Calculated properties

Crystal & Case & Method & Remark & Result \\
\hline
near-interfacial O_i defect in an a-HfO$_2$/a-InGaZnO$_4$ stack & 3.2 Å into the amorphous HfO2 from interface 2, bonded to 1 Hf + 1 O at charge +2, bonded to 1 Ga + 2 In + 1 Zn at charge -2 & r²SCAN & one site in one model; one charge is only metastable; the glass itself may hold the carrier; the defect moves or rebonds away from this site; its depth differs with its charge; the same calculation in HSE06 missed its lab check & thermodynamic charge-state transition energy (+1/0) measured from the valence band top of amorphous InGaZnO$_4$ -0.24 eV \\
Ga vacancy near the buried interface between amorphous SiO$_2$ (top) and amorphous InGaZnO$_4$ (bottom) & 2.6 Å from interface 1 on the amorphous InGaZnO$_4$ side & HSE06 & one site in one model; a metastable level; includes a wider rearrangement of the stack; this method missed its lab check & thermodynamic charge-state transition energy (+1/0) measured from the valence band top of amorphous InGaZnO$_4$ 1.35 eV; thermodynamic charge-state transition energy (-2/-3) measured from the valence band top of amorphous InGaZnO$_4$ 1.42 eV \\
O-site C with added F close to the a-Al$_2$O$_3$/a-InGaZnO$_4$ interface & 1.2 Å from interface 1 on the amorphous InGaZnO$_4$ side & TASK & one site in one model; the glass itself may hold the carrier; a nearby site is lower; a lower state of another sort isn't counted; includes a wider rearrangement of the stack; an unsure charge correction; its depth differs with its charge; the same calculation in HSE06 missed its lab check & thermodynamic charge-state transition energy (+5/+3) measured from the valence band top of amorphous InGaZnO$_4$ 2.03 eV \\